First-principles data

TaNbVC2N (Pm, no. 6); DFT-PBE (remark: doubtful: it includes the strain energy of another functional's geometry); mixing enthalpy with respect to P-6 TaNbVN3 and P-6 TaNbVC3: -4.210 meV per atom